First-principles data

We ran r2SCAN meta-GGA on bcc niobium and found that its incompressibility is 173 GPa. As measured, Nb (Im-3m) has a bulk modulus of 169 GPa (bcc).
We ran DFT (PBEsol) on trigonal Pd₂CoW₂Si₄ (space group P3m1, trigonal) and found that its N(E) within ~0.2 eV of EF is 0.597 states/eV per atom.